First-principles data

Q: What does HISS give for interstitial Ta in monoclinic hafnium oxide (spin magnetic moments of 0 and 1 μB in charge states +3 and +2, respectively) (remark: the spin is unsure; a lower electronic state was found; the host also self-traps holes; such values missed their lab check)?
A: The emission bandwidth at 0 K for hole capture by a center of charge +2 is 0.48 eV.

Task: estimate the HSE06 result for the Se–vacancy pair in silicon-I (spin magnetic moments of 1 and 2 μB in charge states +1 and 0, respectively) (remark: the spin is unsure; such values missed their lab check).
Answer: luminescence band width at 0 K for capture of an electron by the defect with charge +1 0.13 eV

Q: What does HISS give for a N atom occupying an O lattice site in β-gallium oxide (oxygen site having 3 gallium neighbours, mean distance 1.91 Å, excess of spin-up over spin-down worth 1 μB at charge +2 and 0 μB at charge +1, charge +1 relaxed to a metastable form) (remark: the host also self-traps holes; such values missed their lab check)?
A: The emission bandwidth at 0 K for hole capture by a center of charge +1 is 0.59 eV.

Q: What does HSE06 give for Re on Si's site in beta-Si3N4 (P63/m) (net spin 0 μB at charge -1 and 1 μB at charge -2, in a metastable form at charge -2) (remark: one charge is never the lowest (negative U); such values missed their lab check)?
A: The emission bandwidth at 0 K for hole capture by a center of charge -2 is 0.50 eV.